First-principles data

orthorhombic Th2HfO6 (space group Pbcn); DFT-r2SCAN; mass density: 9.77 g/cm3; formation energy with respect to competing phases: 40 meV atom⁻¹; E_coh per atom: 7.94 eV per atom
Sc2Co3Ni5 (space group R-3m); DFT-r2SCAN; mass density: 7.45 g/cm3; formation energy with respect to competing phases: 193 meV atom⁻¹; E_coh per atom: 4.66 eV per atom; DOS(EF): 0.61 per eV per atom
monoclinic CaMgFeTe3 (space group P21/m); DFT-r2SCAN; mass density: 4.85 g/cm3; formation energy with respect to competing phases: 73 meV atom⁻¹; E_coh per atom: 3.51 eV per atom
C15 NbCo2 (space group Fd-3m); DFT-r2SCAN; mass density: 8.99 g/cm3; formation energy with respect to competing phases: 15 meV atom⁻¹; E_coh per atom: 5.36 eV per atom; DOS(EF): 0.69 per eV per atom